Q: What does DFT-r2SCAN give for La5Y3O12 (#24)?
A: The single-crystal elastic constant C44 is 53.3 GPa, the single-crystal elastic constant C55 is 53.7 GPa and the single-crystal elastic constant C66 is 54.6 GPa.